[LAK on r2SCAN geometries] amorphous indium gallium zinc oxide with an atomic ratio of In:Ga:Zn = 1:3:2, O atom (bonded to 1 In, 1 Ga and 1 Zn at 1.85 to 2.17 Å), pristine structure from quench run 1 (remark: such values missed their lab check; a learned potential made the glass): ¹⁷O quadrupole coupling C_Q (eQV_zz/h) = 5.79 MHz
[r2SCAN with semicore states] low-density a-InGaZnO4 model with ρ = 4.75 g·cm⁻³, O atom (bonded to 2 In and 1 Zn at 1.89 to 2.07 Å), pristine structure from quench run 4 (remark: such values missed their lab check; a learned potential made the glass): ¹⁷O quadrupole coupling C_Q (eQV_zz/h) = 5.08 MHz
[DFT (r2SCAN)] amorphous indium gallium zinc oxide with an atomic ratio of In:Ga:Zn = 4:2:3, O atom (bonded to 1 In and 2 Ga at 1.86 to 2.15 Å), pristine structure from quench run 2 (remark: such values missed their lab check; a learned potential made the glass): ¹⁷O quadrupole coupling C_Q (eQV_zz/h) = 5.38 MHz, η (EFG) = 0.47
[HSE06 on r2SCAN geometries] In-Zn-O in the amorphous phase (In:Zn at. ratio 1:5), O atom (bonded to 2 In and 2 Zn; 3.37 Å from the defect) at an O vacancy holding two H (charge +2; as one H on metal and a hydroxyl; the missing O was bonded to 3 In; nearest metals In at 2.1 Å, In at 2.2 Å, In at 2.9 Å, Zn at 3.5 Å and In at 3.6 Å) (remark: such values missed their lab check; a learned potential made the glass; the sign means little, as η is near 1): ¹⁷O quadrupole coupling C_Q (eQV_zz/h) = 1.03 MHz
[DFT (r2SCAN)] amorphous indium gallium zinc oxide with an atomic ratio of In:Ga:Zn = 1:4:1, O atom (bonded to 3 Ga; to 1 In and 3 Ga without the defect; 2.81 Å from the defect) at an O vacancy holding one H (charge -1; as H on metal; the missing O was bonded to 1 In and 2 Ga; nearest metals Ga at 1.7 Å, In at 1.8 Å, Ga at 2.3 Å, Ga at 3.2 Å and Ga at 3.3 Å) (remark: such values missed their lab check; a learned potential made the glass; metals trap two of the electrons, and in HSE06 such forms are almost never as stable as charge +1; the sign means little, as η is near 1): ¹⁷O quadrupole coupling C_Q (eQV_zz/h) = -2.93 MHz, η (EFG) = 0.97
[LAK on r2SCAN geometries] amorphous In-Ga oxide (In:Ga = 3:1), O atom (bonded to 1 In and 2 Ga; 3.83 Å from the defect) at an O vacancy holding two H (charge +2; as one H on metal and a hydroxyl; the missing O was bonded to 3 In; nearest metals In at 1.8 Å, In at 2.2 Å, In at 2.3 Å, In at 3.7 Å and In at 3.7 Å) (remark: such values missed their lab check; a learned potential made the glass): ¹⁷O quadrupole coupling C_Q (eQV_zz/h) = 5.38 MHz
[HSE06 on r2SCAN geometries] a-In2O3, O atom (bonded to 3 In; 2.69 Å from the defect) at interstitial H (charge -1; as H on metal; nearest metals In at 1.9 Å, In at 1.9 Å, In at 2.7 Å, In at 2.7 Å and In at 3.4 Å) (remark: such values missed their lab check; a learned potential made the glass; usually not the lowest form at this charge; includes a lasting rearrangement of the glass): ¹⁷O quadrupole coupling C_Q (eQV_zz/h) = 5.50 MHz
[LAK on r2SCAN geometries] amorphous indium gallium zinc oxide with an atomic ratio of In:Ga:Zn = 3:1:1, O atom (of a hydroxyl; neighbours In at 2.12 Å (which has 7 O), In at 2.18 Å (6 O); H at 0.992 Å; 0.99 Å from the defect) at interstitial H (charge +1; as a hydroxyl; nearest metals In at 2.4 Å, In at 2.8 Å, Zn at 2.8 Å, In at 2.8 Å and In at 2.9 Å) (remark: such values missed their lab check; a learned potential made the glass; the sign means little, as η is near 1): ¹⁷O quadrupole coupling C_Q (eQV_zz/h) = -4.89 MHz, η (EFG) = 0.79